Simulation summary

Crystal & Symmetry & System & Functional & Result & lab value \\
\hline
La3InS6 & R3 & - & r2SCANh & computed smallest direct gap 3.002 eV & - \\
RbSiH2 & C2 & - & r2SCAN+D3(BJ)-ATM & static dielectric constant 5.3 & - \\
Sn2Bi2Te5 & P-3m1 & - & B3LYP & computed smallest direct gap 1.165 eV & - \\
PdAuZn & I4mm & +1.5% biaxial strain in the (001) plane & DFT (r2SCAN) & volume 15.2 Å³/atom & - \\
BaCaPI & R3m & - & ωB97X & computed smallest direct gap 6.811 eV & - \\
ditungsten nitride & P6_3/mmc & (10-10)-plane biaxial strain: +4.5% & hybrid DFT (HSE06) & volume 12.5 Å³/atom & - \\
TiRu2Al3 & Pm & - & PET-MAD-S 1.6 (machine-learned potential) & bulk modulus 139 GPa & - \\
chalcopyrite CuAlS2 & I-42d & - & TPSSh & computed band gap 2.74 eV & band gap 3.5 eV (chalcopyrite, direct) \\